We ran PBEsol on Li4SrCaNb4O14 (space group Amm2) (remark: doubtful: the cell and its end members may not have kept one structure) and found that its alloy formation enthalpy from the Cmcm parent compounds Li2SrNb2O7 and Li2CaNb2O7 is 2.532 meV per atom.